Simulation summary

## aluminum-doped 4H-SiC with a doping concentration of 10^17.7 cm⁻³, annealed at 1250 °C after growth at 1300 °C, an anion share of 1 and a hydrogen pressure of 10^−3 bar
HSE06 defect energies in mass action results
remark: hydrogen from H2 or its compound with the anion, whichever gives it the lower chemical potential
log₁₀ of the hole density in cm⁻³: 16.84
log₁₀ solid solubility (cm⁻³): 18.82
supersaturation (μ − μ_sat): -0.683 eV

## ZnSe, doped with 10^16.89 cm⁻³ N, grown at 1000 °C with anion share 0
VASP (PBEsol) results
log₁₀ of the hole density in cm⁻³: 16.81
acceptor level E_A: 0.0820 eV
log₁₀ solid solubility (cm⁻³): 19.16
supersaturation (μ − μ_sat): -0.804 eV

## 3C-SiC(111) Si face with a mixed CN/As (2:1) termination at a strain of −0.5%
DFT-PBEsol results
remark: counted from the hydrogen-terminated face
Δ(surface stress): -1.56 N/m

## yttrium oxycarbonate (Y2O2(CO3)) (Cmcm, No. 63)
DFT (r2SCAN) results
self-trapping energy E_ST of a hole: 0.64 eV
ε_STH − ε_VBM: 2.14 eV

## Sr in 10 nm of Ga18In18N36
VASP (PBE) results
E_t − E_v: 0.4292 eV
log10 of the Shockley–Read–Hall lifetime: -4.28 s
log₁₀ of the internal quantum efficiency at a current density of 10 A/cm²: 1.90 %

## −1% strained surface of NC–Si–CH2–Si–NH2 dimers
VASP (PBE, initial state) results
Si 2p core-level shift of the right atom: -0.04 eV

## ZrMoRu2As2 (P21/m, No. 11)
DFT (r2SCAN) results
cell volume per atom: 15.6 Å³/atom

## CrRh2Te4 (C2/m, No. 12)
r2SCAN+rVV10 results
cell volume per atom: 22.8 Å³/atom

## Sc2(HPO3)3 (P63/m, No. 176)
DFT (r2SCAN) results
net magnetization: 0.00 μ_B/atom

## CsCu2S2 (I4/mmm), (001) surface
DFT-PBE results
E_vac − E_F: 1.62 eV

## AuTl (P4/nmm, No. 129)
DFT (r2SCAN) results
formation energy per atom: 0.01 eV per atom

## SrCu4As2 (0001) surface (R-3m, No. 166)
DFT-PBE results
surface energy γ: 0.76 J/m^2